strontium lanthanum oxide (Sr3La4O9) (space group Cc)
functional: r²SCAN
distance to the next valence band: 0.00 eV

A15 W3Si
functional: r²SCAN
interband ε2 (0.5 eV): 68
interband ε2 (0.75 eV): 35
interband ε2 (1 eV): 31
interband ε2 (1.25 eV): 28
interband ε2 (1.5 eV): 17
interband ε2 (2 eV): 24

copper chromium oxide (Cu2Cr2O7) (space group C2/c)
functional: r2SCAN+U
mean Bader basin volume (Cu): 10.8 Å³
mean Bader basin volume (Cr): 7.6 Å³
mean Bader basin volume (O): 15.0 Å³

rubidium magnesium palladium fluoride (RbMgPdF6) (space group Imma)
functional: r²SCAN
hole mass (along b): 1.6 m_e

lanthanum indium germanide (La3InGe) (space group Fmmm)
functional: r²SCAN
resistivity times mean free path along worst axis: 47.3 ×10⁻¹⁶ Ω m²
spin polarisation of current: 3 %

Cs2GaNpBr6 (space group C2/m)
functional: r2SCAN+U
net moment: 0.40 μB per atom

CaMn2O4 (space group P21/m)
functional: r2SCAN+U
net moment: 0.00 μB per atom

Sc6SiSe5 (space group C2/m)
functional: r²SCAN
remark: metallic, and in good metals electrons carry most of the heat
electronic thermal conductivity by Wiedemann Franz at 300 K: 25 W/(m K)
bulk over shear modulus: 1.63
longitudinal sound speed: 5.68 km/s
transverse sound speed: 3.30 km/s
mean sound speed: 3.67 km/s
Debye temperature: 399 K
minimum lattice thermal conductivity: 0.91 W/(m K)

SrIrPdAl2 (space group P4/nmm)
functional: r²SCAN
reflectance (450 nm): 56 %
reflectance (550 nm): 57 %
reflectance (633 nm): 59 %
reflectance (650 nm): 61 %

Sr3Ni4Zn2 intermetallic (space group C2/m)
functional: r²SCAN
interband ε2 (0.5 eV): 58
interband ε2 (0.75 eV): 33
interband ε2 (1 eV): 26
interband ε2 (1.25 eV): 21
interband ε2 (1.5 eV): 17
interband ε2 (2 eV): 14

PbCPH6Br3 (space group Pm)
functional: r2SCAN+rVV10
nearest neighbours (C–H): 1.09 Å
nearest neighbours (P–H): 1.40 Å
nearest neighbours (H–Br): 2.58 Å
nearest neighbours (Pb–Br): 2.93 Å

NiTi2(PO4)3 (space group R-3c)
functional: r2SCAN+U
nearest neighbours (P–O): 1.52 Å
nearest neighbours (Ti–O): 1.91 Å
nearest neighbours (Ni–O): 2.14 Å

CaPu(BO3)2 (space group R-3)
functional: r2SCAN+U
site moments (Pu): 3.61 μB

Fe2PtAl intermetallic (space group F-43m)
functional: r²SCAN
absorption of a small sphere in water (400 to 700 nm): 17 μm²/μm³
absorption of a small sphere in water (700 to 1350 nm): 6.0 μm²/μm³

Ag2CO3 (space group P2_1/m)
functional: r²SCAN
energy above hull: 0.0 meV/atom
cohesive energy: 4.50 eV/atom
density: 6.10 g/cm³
experiment: density = 6.077 g/cm³ (given as specific gravity)

lanthanum silver manganese chloride (LaAg2MnCl8) (space group P-1)
functional: r2SCAN+U+rVV10
volume: 24.6 Å³ per atom